Computed values

Crystal, Space group, Functional, Result
CsBrF4, C2/c, r2SCAN shifted to the HSE06 gap, refractive index nc at 589 nm 1.55; nb(589 nm) 1.59; refractive index at 589 nm normal to the bc plane 1.72
Cs2OsBr2F4, Fmmm, r2SCAN+rVV10, electron occupation of the 2p subshell per fluorine atom 5.6; DOS-weighted average of E − E_VBM over occupied F 2p states -5.42 eV
Na4In3GaO8, R-3m, r2SCAN, magnitude of the Ga quadrupole coupling constant 7.27 MHz; highest-frequency Ga NQR line 3.64 MHz
Tl2MnFeCl6, C2/m, r2SCAN+U+rVV10, abs(m_spin) on Mn (SOC) 4.43 Bohr magnetons; abs(m_spin) on Fe (SOC) 3.56 Bohr magnetons; spin contribution to the total magnetic moment with SOC 1.00 μB per formula unit
HfTiZn2, P4/mmm, r2SCAN, abs(m_spin) on Hf (SOC) 0.28 Bohr magnetons; abs(m_spin) on Ti (SOC) 0.92 Bohr magnetons
Cs2RbMo3F12, R-3m, r2SCAN+U, volume 18.9 Å3/atom
C15H13N3, P21, r2SCAN+rVV10 shifted to the HSE06 gap, n(0) 1.80; high-frequency dielectric constant 3.25; real refractive index (589 nm) 1.85; birefringence Δn at long wavelengths 0.151; optical anisotropy Δn (589 nm) 0.179; Abbe number 21
HoRuGa3, Pm-3m, r2SCAN, dNN(Ru–Ga) 2.64 Å; dNN(Ho–Ga) 2.93 Å
HgZnTe2, R3m, r2SCAN+rVV10, dNN(Zn–Te) 2.63 Å; dNN(Hg–Te) 2.79 Å
Sc3Sb2S, P-3m1, r2SCAN, ρλ figure of merit along the worst transport axis 53.8 ×10⁻¹⁶ Ω m²
Ba5Nb3O3F20, P63/m, HSE06, theoretical direct band gap 2.99 eV
AgAuZn2, P4/mmm, r2SCAN, λ_dip (reflectance) 550 nm; reflectivity at the dip wavelength 70 %
CaCuZn, Imm2, r2SCAN, L* value 87; colour parameter a* -3; b* (CIELAB color) 5; C* (CIELAB color) 5
BaPd6Ag6, Immm, r2SCAN, ρλ figure of merit along the worst transport axis 23.7 ×10⁻¹⁶ Ω m²
RbAg3Br4, I-42m, r2SCAN+rVV10, magnitude of the Br quadrupole coupling constant 128 MHz; highest-frequency Br NQR line 71.3 MHz
TiNb2Si6, C222, r2SCAN, DOS at the Fermi level 0.23 per eV per atom